With MVS, we obtain for a (100) slab of Al5CuNi2Ti2 in P4/mbm, No. 127 (d_slab = 17.4 Å) an average DOS within approximately ±0.2 eV of the Fermi level of 0.443 states/eV per atom.
With PBEsol, we obtain for a (110) slab of Y5Te in P4/mmm, No. 123 (d_slab = 5.4 Å) an average DOS within approximately ±0.2 eV of the Fermi level of 1.524 states/eV per atom.